DFT results

## C₂H₂AgN₃ [P1̄]
r²SCAN+rVV10 results
conduction-band effective mass at 13° from the c axis: 0.56 m0
effective electron mass at 13° to the [11̄0] direction: 0.58 m0
effective electron mass at 19° to the [110] direction: 2.2 m0

## AgZn₃GaS₅ [P1]
r²SCAN results
electron effective mass in a direction tilted 4 degrees from the a axis: 0.19 m0
effective electron mass at 5° to the b* axis: 0.22 m0
effective electron mass in the c direction: 0.22 m0

## Cu2AlBSe4 [I-4]
r²SCAN results
mn* parallel to the (001) plane: 0.20 m0
effective electron mass in the c direction: 0.18 m0

## Rb₂SnI₂Br₄ [I4/m]
r²SCAN+rVV10 results
mn* parallel to the (001) plane: 0.52 m0
effective electron mass in the c direction: 0.32 m0

## zinkosite (ZnSO₄)
r²SCAN results
effective mass of electrons along the crystallographic a axis: 0.44 m0
effective electron mass in the c direction: 0.47 m0
electron m* (∥ b): 0.52 m0

## stannite-type Cu₂FeSnSe₄
r²SCAN results
mn* parallel to the (001) plane: 0.49 m0
effective electron mass in the c direction: 7.8 m0

## KLi₆UO₆ [R3̄m]
r²SCAN+U results
mn* parallel to the (001) plane: 3.8 m0
effective electron mass in the c direction: 12 m0

## Na₄TlY₃O₈ [R3̄m]
r²SCAN results
mn* parallel to the (001) plane: 0.33 m0
effective electron mass in the c direction: 0.63 m0